DFT results

LDA gives TaW₃ intermetallic in Immm, orthorhombic (+2% biaxial strain in the (001) plane) a volume of 16.1 Å³ per atom.
r²SCAN gives RaTiO₃ (radium titanium oxide) in Pm-3m, cubic a volume of 13.3 Å³ per atom.
LDA predicts that In4GaSb5 in Imm2 (+2.4% biaxial strain in the (001) plane) has a volume of 33.2 Å³ per atom.
r2SCAN+rVV10 predicts that ordered Sc₀.₅Al₀.₅N in I4₁/amd, tetragonal has a volume of 10.0 Å³ per atom.
PBEsol predicts that VTaGe₄ (vanadium tantalum germanide) in C2/m, monoclinic (at 10 GPa) has a volume of 14.3 Å³ per atom.
OFR2 gives Sr2Zn4AlInSi2 in C2 a volume of 19.9 Å³ per atom.
r2SCAN-L predicts that SrPdSb in P-6m2 (+2% uniaxial strain along [1-100]) has a volume of 27.4 Å³ per atom.
LDA predicts that Al3PAs2 in P3m1 (at 1.5 GPa) has a volume of 21.2 Å³ per atom.
r²SCAN gives PdNiSi in P4/nmm a volume of 12.6 Å³ per atom.
PBEsol predicts that AgBS₂ in I-42d, tetragonal has a volume of 15.7 Å³ per atom.
r²SCAN gives LiZrRuAs in F-43m a volume of 14.9 Å³ per atom.
r²SCAN gives TiNH in F-43m, cubic a volume of 8.4 Å³ per atom.
HSE06 gives La2YNi2 in Cmmm a volume of 25.2 Å³ per atom.
HSE06 predicts that HgPb₃S₂Se₂ in R3m, rhombohedral has a volume of 26.7 Å³ per atom.
vdW-DF3-opt2 predicts that BaSiF in R-3m, rhombohedral has a volume of 23.0 Å³ per atom.
rev-vdW-DF2 gives ScHfZnCd intermetallic in P4mm, tetragonal a volume of 19.4 Å³ per atom.
PET-OMat-S+D3(BJ) (machine-learned potential) gives GeIBr₂ in C2/m, monoclinic (at 8 GPa) a volume of 26.5 Å³ per atom.
HSE06 gives NbK₂O₃F in I4mm, tetragonal a volume of 15.4 Å³ per atom.
PBEsol predicts that SrAgO2 in C2/m (+2.4% uniaxial strain along [001]) has a volume of 15.3 Å³ per atom.
r2SCAN+D3(BJ) predicts that K₃ZnF₆ (potassium zinc fluoride) in P-1, triclinic (+3% biaxial strain in the (001) plane) has a volume of 16.0 Å³ per atom.
r²SCAN gives HfTiFe4 in F-43m (remark: doubtful) a volume of 13.9 Å³ per atom.
PET-OMat-S (machine-learned potential) gives Pb6S3SeTe2 in C2/m a volume of 30.2 Å³ per atom.
PBEsol gives BaPtO₃ (barium platinum oxide) in Cmcm, orthorhombic a volume of 13.5 Å³ per atom.
HSEsol gives KLa₂RuO₆ (potassium lanthanum ruthenium oxide) in C2/m, monoclinic (remark: not the ground state) a volume of 14.6 Å³ per atom.
r2SCAN+SOC gives TiTa₂C₂ (titanium tantalum carbide) in Immm, orthorhombic a volume of 12.7 Å³ per atom.
PET-MAD-S 1.6 (machine-learned potential) predicts that NaAgF₂ (sodium silver fluoride) in P6₃/mmc, hexagonal has a volume of 13.2 Å³ per atom.
PET-OMat-S (machine-learned potential) predicts that RuRh₂Pt intermetallic in I-4m2, tetragonal (+0.5% uniaxial strain along [001]) has a volume of 14.3 Å³ per atom.
r2SCAN+SOC predicts that ZnHgSSe in R3m, rhombohedral (-1.5% biaxial strain in the (0001) plane) has a volume of 23.7 Å³ per atom.
r²SCAN gives HfSnO in P3m1 a volume of 21.1 Å³ per atom.
PBEsol gives InB4N2As3 in R3m a volume of 12.2 Å³ per atom.
HSE06 gives Ba₃Sc₂ZrO₉ (barium scandium zirconium oxide) in P-3m1, trigonal (+3% biaxial strain in the (11-20) plane) a volume of 15.1 Å³ per atom.
PBEsol predicts that VMnF₆ (vanadium manganese fluoride) in R-3, rhombohedral (remark: not the ground state) has a volume of 13.8 Å³ per atom.